4H-SiC (P6₃mc, No. 186), vacancy–Al complex (V_Si–Al_Si), on the hexagonal site of Si and the quasi-cubic site of Si, net spin 1 μB at charge 0 and 2 μB at charge -1, in a metastable form at charge 0 / HSE06 (remark: the same atoms are lower as another defect; may be a broken-symmetry spin state; the spin is unsure; the pair isn't bound at some charges) / trap level Et − Ev (0/-) 0.61 eV / trap depth Ec − Et (0/-) 2.53 eV
rhombohedral InGaZnO₄ (R3m) with Re substituting for 11.1% of the In (1.4×10²¹ dopants per cm³), crystal with Ga and Zn in separate layers, periodic array of neutral dopants, at the undoped r2SCAN lattice, no spin-orbit coupling / TASK on r2SCAN geometries (remark: not checked against measurements; one dopant per cell can't show mixed charge states) / number of free electrons per dopant atom 1
aqueous cleavage of the Si-N bond of the silicon oxynitride cluster model Si(OSiH₃)₂(NH₂)-NHSiH₃ by OH⁻ with N(CH₃)₄⁺, 3 further explicit waters, etchant at 1 mol/L, its parts already together, associative path / ωB97M-V/SMD//B3LYP-D4 (remark: this method missed its lab check; the change with temperature is unreliable; probably overstates the barrier, as another protonated group would leave first; ωB97M-V's Si-N barriers are far below those from measured etch rates) / free energy of activation ΔG_act (80 °C, max. rise from reactants or any prior minimum, even off-path) 55.9 kJ/mol / log10 of the Eyring rate constant per bond (s⁻¹) at 80 °C and 1 M preassociated etchant 4.6
fluorinated monoclinic HfO₂(1̄11) surface with 18.3 F atoms per nm², one impact of a neutral 75 eV Ar atom, incident along the normal, aimed at a point 0.1 Å from the highest atom, which is F, on a line that passes 0.08 Å from F 1.8 Å above the top and 0.69 Å from Hf at the top, slab at 0 K, depths below the host's highest atom, negative above it / r2SCAN molecular dynamics (remark: one trajectory, not a mean) / kinetic energy carried by the projectile 56.8 fs into the trajectory 0.08 eV / kinetic energy carried by the projectile 98.3 fs into the trajectory 0.14 eV / kinetic energy carried by the projectile 139.5 fs into the trajectory 0.21 eV / kinetic energy carried by the projectile 181.9 fs into the trajectory 0.23 eV
beta-Si₃N₄, Hf–Al complex (Hf_Si–Al_Si), charge 0, spin 1/2, about Cs symmetry, nucleus: Hf with 5 N at 1.97 to 2.78 Å, part of the defect, 2.02 Å from the atom with the most spin / HSE06 (remark: the isotropic part lacks core polarization) / ¹⁷⁷Hf HFC principal value Aii (lowest in magnitude) -15.8 MHz / intermediate-magnitude principal value of the ¹⁷⁷Hf hyperfine tensor -31.7 MHz / largest-magnitude principal value of the ¹⁷⁷Hf hyperfine tensor -31.9 MHz
wurtzite AlN (P63mc), Sb on N's site, net spin 2 μB at charge +2 and 1 μB at charge +1 / r2SCAN + one-dimensional multiphonon theory with HSE06 coupling (remark: the spin is unsure; from an extrapolated curve; other routes probably dominate; such values missed their lab check badly, and real capture can be far faster) / hole-capture cross section of the +1 charge state at 300 K, direct multiphonon process 2e-21 cm²
RuCl4 adsorbed on Ru(0001) precovered with 4.9 C2H5 per nm², 1.02 nm² cell / rev-vdW-DF2 (remark: the layer rearranges into a higher form than its reference, and a lower one may exist; the layer has a lower arrangement that the search missed; the search may have missed a lower arrangement of the layer) / nearest-neighbour distance from adsorbate Ru to surface Ru 2.39 angstrom / nearest surface Ru distance from adsorbate Cl 2.36 angstrom / maximum Ru-Cl bond length within the adsorbate 2.38 angstrom
GaN, vacancy–Li complex (V_N–Li_Ga), charge +1 / r2SCAN (remark: such values missed their lab check, which had only other elements) / Ga 2p binding-energy shift from the defect-free crystal in the initial-state approximation (average of 2 atoms 2.9 Å from the defect center) 1.48 eV / Ga 2p binding energy shift relative to defect-free bulk in the initial-state approximation (single atom 3.0 Å from the defect centre) 1.37 eV / Ga 2p binding-energy shift from the defect-free crystal in the initial-state approximation (average of 4 atoms 3.3 Å from the defect center) -0.01 eV / Ga 2p binding-energy shift from the defect-free crystal in the initial-state approximation (average of 2 atoms 3.7 Å from the defect center) -0.09 eV / Ga 2p binding energy shift relative to defect-free bulk in the initial-state approximation (single atom 3.8 Å from the defect centre) -0.11 eV / Ga 2p binding energy shift relative to defect-free bulk in the initial-state approximation (single atom 3.9 Å from the defect centre) -0.11 eV
wurtzite BeO (P63mc), B on Be's site next to B on Be's site, in its lowest form at each charge / DD-r2SCAN (remark: the pair may not be bound; its two charges lie on unlike sites or axes; not checked against measurements) / trap level Et − Ev (2+/0) 7.37 eV / pressure derivative of the (+2/0) level position above the valence-band maximum 18 meV/GPa / ∂(E_CBM − ε(+2/0))/∂P 32 meV/GPa
gaseous Ni(N(CH3)2)(acac), acac: acetylacetonate / PW6B95-D3(BJ)//ωB97X-D3(BJ) (remark: the singlet is spin-contaminated, so the true gap may be twice this) / singlet–triplet gap (ES − ET) 29.1 kJ/mol
H₂* → 2 H* on Cp-precovered Ir(211) (2.2 Cp/nm²), 1.82 nm² cell / harmonic transition-state theory on r2SCAN+rVV10//rev-vdW-DF2 (remark: the same calculation in rev-vdW-DF2 missed its lab check on clean surfaces' barriers; it may split as it lands; the saddle is mainly another motion than the bond's breaking) / log10 k_fwd (s⁻¹) at 200 °C 11.5 / log10 k_fwd (s⁻¹) at 300 °C 11.6 / log10 k_fwd (s⁻¹) at 400 °C 11.6
SiGe:V (F-43m, [V] = 1.5×10²¹ cm⁻³, 6.25% of the Si sublattice), ordered alloy, periodic array of neutral dopants, at the undoped r2SCAN lattice, no spin-orbit coupling / LAK on r2SCAN geometries (remark: not checked against measurements) / majority-spin VB edge shift (doped − undoped), lowest split level -0.257 eV / spectral weight carried by the lowest level split from the top of the valence band, for majority spin 80 % / energy shift on doping of the second-lowest component of the split valence band maximum in the majority-spin channel 1.962 eV / majority-spin spectral weight of the second-lowest VBM sublevel 12 %
OH-terminated α-cristobalite SiO₂(101) with 4.9 OH nm⁻² as single silanols, reaction La-O-H* + InMe3 → La-O-InMe2* + CH4 (next cycle's ligand exchange; following O-H* + LaCp3 → O-La(C5H5)2* + CpH and then O-La(C5H5)2* + H2O → O-La(C5H5)(OH)* + CpH and then O-La(C5H5)(OH)* + H2O → O-La(OH)2* + CpH; the grafted La is bonded to two O and two OH of the surface), 1.63 nm² cell / r2SCAN+rVV10 (remark: the reference surface relaxed to a lower form; the starting fragment isn't quite the equation's) / zero-point energy correction to the activation barrier from the adsorbed state -0.07 eV / zero-point energy of the transition state relative to that of the isolated reactants -0.07 eV / ZPE correction to the pre-reaction adsorption energy 0.00 eV / zero-point contribution to the reaction energy, with reactants and products each at infinite separation 0.01 eV
gas-phase ligand-exchange reaction HfI₄ + GeH₄ → HfHI₃ + GeH₃I / ωB97M-V//ωB97X-D3(BJ) / Eckart tunneling coefficient of the highest-lying transition state at 100 °C 1 / Eckart tunneling coefficient of the highest-lying transition state at 200 °C 1 / Eckart tunneling coefficient of the highest-lying transition state at 300 °C 1 / Eckart tunneling coefficient of the highest-lying transition state at 400 °C 1
hydroxylated (1̄11) face of monoclinic-phase ZrO₂ bearing 4.5 bridging OH groups per square nanometer, B atom (bonded to 3 Cl, and to O of the surface) of intact adsorbed BCl3, coverage 0.75 per nm² / PBEsol ΔSCF on r2SCAN+rVV10 geometries (remark: not checked against measurements; a bond of the surface opens) / B 1s binding energy shift relative to B bonded to 3 Cl in gas-phase BCl₃ -2.00 eV
In-Zn-O in the amorphous phase (In:Zn at. ratio 2:1), In atom (bonded to 4 O and 1 H; to 5 O without the defect; 2.15 Å from the defect) at an O vacancy holding one H (charge +1; as H on metal; the missing O was bonded to 4 In and 1 Zn; nearest metals Zn at 2.1 Å, In at 2.3 Å, In at 2.3 Å, In at 2.5 Å and In at 2.7 Å) / r2SCAN (remark: not checked against measurements; a learned potential made the glass; without the cell's charged background, about 0.2 eV higher per unit of positive charge; with the core hole its sign may differ) / initial-state indium 1s core-electron binding energy minus its mean value in the film without defects 0.45 eV / defect-induced initial-state shift in the In 1s binding energy of the same atom 0.03 eV
free-standing (110)-cut membrane of rutile-structured TiO₂ (P42/mnm) comprising 6 cationic layers, 2×1 cell, bare, doped with 2 Sc for Ti and 1 O vacancy per 38 Å² cell, dopants in the second cation layer / one-shot HSE06 on r2SCAN+rVV10 orbitals and geometries (remark: not checked against measurements; the k-mesh can miss a band edge) / ionisation energy I for the face near the dopant sites 7.77 eV / IE (face away from the dopants) 8.27 eV
gas-phase ligand metathesis of bis(cyclopentadienyl)dihydridomolybdenum with TiCl₄ giving chlorobis(cyclopentadienyl)hydridomolybdenum and TiHCl₃ / PBE0-D3(BJ)//ωB97X-D3(BJ) (remark: not checked against measurements; the saddle lies below the separated products) / ΔH‡(298 K) relative to separated reactants on the singlet surface 73.9 kJ/mol
Σ9 (221) symmetric tilt boundary about [11̄0] in fcc Al, with Pb on an Al site, one Pb atom per 0.48 nm² of boundary, pulled along its normal at 0 K with the lateral lattice held, 80-site bicrystal 5.6 Å across at its narrowest with boundaries 14 Å apart, strain counted from the clean bicrystal's length, tension positive / RPBE (remark: not fully relaxed) / normal stress σ at a strain of 15.75% 4.2 GPa / normal stress σ at a strain of 18% 4.1 GPa
unmodified TiC (100) surface, ordered monolayer of the thiol C8H18S (R-SH → RS* + ½ H2, R = octyl), 3.57 molecules per nm², 1 per cell / BEEF-vdW on rev-vdW-DF2 geometries (remark: not checked against measurements) / SAM formation energy per molecule vs the unfunctionalized surface and gas-phase precursor (negative if exothermic) -0.96 eV / WF of the uncoated surface 4.65 eV
ferroelectric LiTaO₃ (R3c, No. 161), Ta-site Mn / r2SCAN with HSE06 band edges (remark: this method missed its lab check) / max. stable charge state q 2 e / lowest value of q among the stable charge states -3 e
all-amorphous HfO₂-on-InGaZnO₄ stack, Hf atom (bonded to 6 O at 2.03 to 2.22 Å; bonded to the added O; 0.6 Å into the amorphous HfO2 from the interface) at interstitial O (charge -2; 1.1 Å into the amorphous InGaZnO4 from the interface) in a stack / PBEsol ΔSCF on HSE06 geometries (remark: atoms' shifts narrowly missed their lab check; one small model of the interface; includes a wider rearrangement of the stack; atoms move off their sites; the frozen core made Hf's shifts 21% too large in test molecules) / Hf 4f binding energy shift relative to the average inside the defect-free amorphous HfO₂ -0.45 eV / initial-state component of the Hf 4f binding-energy shift, referenced to the average peak position inside the pristine a-HfO₂ -0.48 eV / core-hole relaxation contribution to the Hf 4f chemical shift vs. the defect-free a-HfO₂ interior average 0.03 eV
bare A face of GaAs(111) reconstructed with 2×2 periodicity, reaction H2O(g) → OH* + H* (dissociative adsorption; OH goes to the Ga atom and H to the As atom) at two bonded surface atoms (bare Ga and bare As), 1.66 nm² cell / r2SCAN+rVV10 / net Bader charge of the reacting Ga atom at the saddle point 0.97 e / net Bader charge of the reacting As atom at the saddle point -0.57 e / net Bader charge of the reacting O atom at the saddle point -1.18 e / net Bader charge of the reacting H atom at the saddle point 0.16 e
inward diffusion of O at the Al-terminated RuAl(100) surface, the most weakly bound atom of an adsorbed layer of 9.8 O atoms/nm² (7 per cell), with the others left on the surface, from its most stable site on the surface to that up to 2.15 Å deep / RPBE + harmonic transition-state theory on rescaled rev-vdW-DF2 geometries and vibrations (remark: not checked against measurements; the layer reconstructs the surface, and other reconstructions may be lower; a whole plane shifted sideways, so it may depend on the slab's size; rough, as the saddle is mainly a motion of other atoms; the saddle leads to a state with another adatom moved) / rate constant at 200 °C expressed as log₁₀(k/s⁻¹) 1.7 / rate constant at 300 °C expressed as log₁₀(k/s⁻¹) 3.7 / rate constant at 400 °C expressed as log₁₀(k/s⁻¹) 5.1